Task: estimate the r²SCAN result for strontium aluminum osmium oxide (SrAlOsO6) in P312, trigonal.
Answer: electron DOS mass mde 14 m_0, CB effective density of states at 300 K 1.3e+21 per cm³, gap to the next-higher conduction band in the same spin channel 0.07 eV, hole mass 3.4 m_0, mdh* 3.0 m_0 and effective density of states in the valence band at 300 K 1.3e+20 per cm³

Task: estimate the r²SCAN result for In2Ba3O4S2 in I4/mmm, tetragonal.
Answer: electron DOS mass mde 0.25 m_0, CB effective density of states at 300 K 3.1e+18 per cm³, energy separation to the next conduction band 1.48 eV, hole mass 0.98 m_0, mdh* 3.9 m_0 and effective density of states in the valence band at 300 K 2e+20 per cm³

Task: estimate the r²SCAN result for Rb2GeTe3O12 in R-3m, rhombohedral.
Answer: electron DOS mass mde 0.29 m_0, CB effective density of states at 300 K 3.9e+18 per cm³, energy separation to the next conduction band 4.12 eV, hole mass 3.2 m_0, mdh* 7.8 m_0 and effective density of states in the valence band at 300 K 5.5e+20 per cm³

Q: What does r²SCAN give for thallium barium lanthanum oxide (TlBa2LaO5) in Cmc21, orthorhombic?
A: The electron DOS mass mde is 0.42 m_0, the CB effective density of states at 300 K is 6.9e+18 per cm³, the energy separation to the next conduction band is 0.81 eV, the hole mass is 3.6 m_0, the mdh* is 9.4 m_0 and the effective density of states in the valence band at 300 K is 7.3e+20 per cm³.

Q: What does r²SCAN give for potassium tungstate in C2/m, monoclinic?
A: The electron DOS mass mde is 0.61 m_0, the CB effective density of states at 300 K is 1.2e+19 per cm³, the energy separation to the next conduction band is 0.25 eV, the hole mass is 4.0 m_0, the mdh* is 3.6 m_0 and the effective density of states in the valence band at 300 K is 1.7e+20 per cm³.

Q: What does r2SCAN+rVV10 give for Hg3GeTe2F6 in C2/m, monoclinic?
A: The electron DOS mass mde is 0.70 m_0, the CB effective density of states at 300 K is 1.5e+19 per cm³, the energy separation to the next conduction band is 0.79 eV, the hole mass is 1.2 m_0, the mdh* is 1.3 m_0 and the effective density of states in the valence band at 300 K is 3.8e+19 per cm³.

Task: estimate the r2SCAN+rVV10 result for Cs4HTeCl in I4mm, tetragonal.
Answer: electron DOS mass mde 0.46 m_0, CB effective density of states at 300 K 7.8e+18 per cm³, energy separation to the next conduction band 0.58 eV, hole mass 2.3 m_0, mdh* 4.9 m_0 and effective density of states in the valence band at 300 K 2.7e+20 per cm³

Q: What does r²SCAN give for Ac2AuP2O in C2/m?
A: The electron DOS mass mde is 0.66 m_0, the CB effective density of states at 300 K is 1.3e+19 per cm³, the energy separation to the next conduction band is 0.61 eV, the hole mass is 0.36 m_0, the mdh* is 0.65 m_0 and the effective density of states in the valence band at 300 K is 1.3e+19 per cm³.

Q: What does r²SCAN give for calcium gold phosphide (Ca8AuP5) in I-4, tetragonal?
A: The electron DOS mass mde is 7.9 m_0, the CB effective density of states at 300 K is 5.6e+20 per cm³, the energy separation to the next conduction band is 0.14 eV, the hole mass is 1.5 m_0, the mdh* is 3.4 m_0 and the effective density of states in the valence band at 300 K is 1.6e+20 per cm³.

Q: What does r2SCAN+U+rVV10 give for copper cobalt bromide (Cu2CoBr4) in I-42m, tetragonal?
A: The electron DOS mass mde is 7.1 m_0, the CB effective density of states at 300 K is 4.8e+20 per cm³, the gap to the next-higher conduction band in the same spin channel is 0.00 eV, the hole mass is 4.8 m_0, the mdh* is 8.1 m_0 and the effective density of states in the valence band at 300 K is 5.8e+20 per cm³.

Task: estimate the r2SCAN+rVV10 result for BaDyCuTe3 in Cmcm.
Answer: electron DOS mass mde 0.55 m_0, CB effective density of states at 300 K 1e+19 per cm³, energy separation to the next conduction band 0.42 eV, hole mass 0.46 m_0, mdh* 0.52 m_0 and effective density of states in the valence band at 300 K 9.4e+18 per cm³

Task: estimate the r²SCAN result for LuHO in F-43m.
Answer: electron DOS mass mde 2.3 m_0, CB effective density of states at 300 K 8.8e+19 per cm³, energy separation to the next conduction band 2.99 eV, hole mass 1.5 m_0, mdh* 7.3 m_0 and effective density of states in the valence band at 300 K 5e+20 per cm³

Task: estimate the r2SCAN+U result for barium vanadium fluoride (BaVF5) in C2/c, monoclinic.
Answer: electron DOS mass mde 21 m_0, CB effective density of states at 300 K 2.4e+21 per cm³, gap to the next-higher conduction band in the same spin channel 1.18 eV, mdh* 41 m_0, effective density of states in the valence band at 300 K 6.5e+21 per cm³ and E(VB) − E(VB−1) in the spin channel of the valence-band maximum 0.27 eV

Q: What does r2SCAN+U give for Mn2Zn3Si4O14 in C2/c, monoclinic?
A: The electron DOS mass mde is 3.5 m_0, the CB effective density of states at 300 K is 1.7e+20 per cm³, the gap to the next-higher conduction band in the same spin channel is 0.02 eV, the opposite-spin CB edge relative to the overall CB minimum is 0.96 eV, the hole mass is 5.6 m_0 and the mdh* is 7.2 m_0.

Task: estimate the r²SCAN result for rubidium potassium neptunium oxide (Rb2KNpO4) in C2/m, monoclinic.
Answer: electron DOS mass mde 18 m_0, CB effective density of states at 300 K 2e+21 per cm³, gap to the next-higher conduction band in the same spin channel 0.00 eV, opposite-spin CB edge relative to the overall CB minimum 0.47 eV, hole mass 18 m_0 and mdh* 13 m_0

Task: estimate the r²SCAN result for titanium pyrophosphate in P21/c, monoclinic.
Answer: electron DOS mass mde 6.5 m_0, CB effective density of states at 300 K 4.1e+20 per cm³, energy separation to the next conduction band 0.00 eV, hole mass 6.1 m_0, mdh* 6.4 m_0 and effective density of states in the valence band at 300 K 4.1e+20 per cm³

Q: What does r²SCAN give for CuTl2AsCl6 in Fm-3m, cubic?
A: The electron DOS mass mde is 0.96 m_0, the CB effective density of states at 300 K is 2.4e+19 per cm³, the energy separation to the next conduction band is 2.00 eV, the hole mass is 0.49 m_0, the mdh* is 1.2 m_0 and the effective density of states in the valence band at 300 K is 3.4e+19 per cm³.

Q: What does r2SCAN+U give for silver manganese vanadium oxide (AgMnV2O7) in C2, monoclinic?
A: The electron DOS mass mde is 3.9 m_0, the CB effective density of states at 300 K is 1.9e+20 per cm³, the gap to the next-higher conduction band in the same spin channel is 1.35 eV, the opposite-spin CB edge relative to the overall CB minimum is 1.12 eV, the hole mass is 2.8 m_0 and the mdh* is 2.6 m_0.

Task: estimate the r2SCAN+U result for CeSc(BO3)2 in R-3.
Answer: electron DOS mass mde 6.9 m_0, CB effective density of states at 300 K 4.5e+20 per cm³, gap to the next-higher conduction band in the same spin channel 0.03 eV, opposite-spin CB edge relative to the overall CB minimum 0.69 eV, mdh* 28 m_0 and effective density of states in the valence band at 300 K 3.7e+21 per cm³

Task: estimate the r²SCAN result for SrRuB2O6 in R-3, rhombohedral.
Answer: electron DOS mass mde 10 m_0, CB effective density of states at 300 K 8e+20 per cm³, gap to the next-higher conduction band in the same spin channel 0.01 eV, hole mass 5.7 m_0, mdh* 6.3 m_0 and effective density of states in the valence band at 300 K 4e+20 per cm³

Q: What does r2SCAN+U give for Na2CoAuO4 in Amm2?
A: The electron DOS mass mde is 2.2 m_0, the CB effective density of states at 300 K is 8.3e+19 per cm³, the gap to the next-higher conduction band in the same spin channel is 0.14 eV, the hole mass is 5.1 m_0, the mdh* is 6.4 m_0 and the effective density of states in the valence band at 300 K is 4.1e+20 per cm³.

Task: estimate the r2SCAN+rVV10 result for elpasolite GdKCs2Cl6.
Answer: electron DOS mass mde 25 m_0, CB effective density of states at 300 K 3.1e+21 per cm³, gap to the next-higher conduction band in the same spin channel 0.06 eV, opposite-spin CB edge relative to the overall CB minimum 0.95 eV, hole mass 3.1 m_0 and mdh* 11 m_0

Q: What does r2SCAN+rVV10 give for lithium tetraiodogallate in P21/c, monoclinic?
A: The electron DOS mass mde is 2.1 m_0, the CB effective density of states at 300 K is 7.8e+19 per cm³, the energy separation to the next conduction band is 0.00 eV, the hole mass is 3.0 m_0, the mdh* is 4.8 m_0 and the effective density of states in the valence band at 300 K is 2.6e+20 per cm³.

Q: What does r2SCAN+U give for cesium indium molybdenum fluoride (CsIn2MoF8) in P-1, triclinic?
A: The electron DOS mass mde is 1.4 m_0, the CB effective density of states at 300 K is 4.1e+19 per cm³, the gap to the next-higher conduction band in the same spin channel is 0.40 eV, the mdh* is 19 m_0, the effective density of states in the valence band at 300 K is 2e+21 per cm³ and the E(VB) − E(VB−1) in the spin channel of the valence-band maximum is 0.14 eV.